{"formula": "palmierite-type Ba3Nb2O8", "case": "barium-site calcium (6-fold site), 1 in every 12 substituted", "xc": "PET-OMat-S+D3(BJ) (machine-learned potential)", "substitution energy [eV]": 0.44}
{"formula": "trigonal Ba3Sc2ZrO9", "sg": "P-3m1", "case": "scandium-site titanium, 1 in every 4 substituted", "xc": "r2SCAN meta-GGA", "substitution energy [eV]": -2.21}
{"formula": "tetragonal Mg2AgGeTe4", "sg": "I-42m", "case": "germanium-site antimony, 1 in every 5 substituted", "xc": "PET-OMAD-S (machine-learned potential)", "substitution energy [eV]": 0.26}
{"formula": "bronze-phase TiO2", "case": "titanium-site vanadium (5-fold site), 1 in every 12 substituted", "xc": "r2SCAN meta-GGA", "substitution energy [eV]": 2.14}